formula  symmetry  theory  E_form [eV atom⁻¹]
Nb₆C  P1̄  r²SCAN  -0.17
TiGe₂N₄  R3̄  r²SCAN+rVV10  -0.64
Os2TaAl  P4/mmm  r²SCAN  -0.58
Fe₂MoO₆  Pbcn  r²SCAN+U  -1.73
Zn₂Ru₂O₅  Pca2₁  r²SCAN  -1.24
ScFe₆Ga₆  Immm  r²SCAN  -0.28
CuFe(BO3)2  R-3  r²SCANh  -1.88
Ba₄P₂S  I4̄2d  r²SCAN+rVV10  -1.63
YCuO₃  Pnma  SCAN  -2.31
ScAlP  Cmme  r²SCAN+rVV10  -1.10
Cu3O2  Cmmm  r²SCAN  -0.55
Nb₄V₃Mn₁₁  P4/mmm  r²SCAN  -0.06
Na₄(OCN)I₃  Pnma  r²SCAN  -1.27
Mn₂Zn₂C  P3̄m1  r²SCAN  -0.09
FrRaHgSb  F4̄3m  r²SCAN  -0.65
SrIn₂GeO₆  P1̄  r²SCAN  -2.15
LaCo2AlO5  P1  r²SCAN+U  -2.56
FeAgAl₂  P4/mmm  r²SCAN  -0.15
Ni3BeSi4  P-1  r²SCAN  -0.37
NbSn₂Bi  P1̄  r²SCAN+rVV10  -0.07
Ni₃In₂Bi₅  C2/m  r²SCAN  -0.06
MnPdSi  Pnma  r²SCAN  -0.52
YMo4N5  Pmma  r²SCAN  -0.85
YHf₃N₃  R3m  r²SCAN  -1.63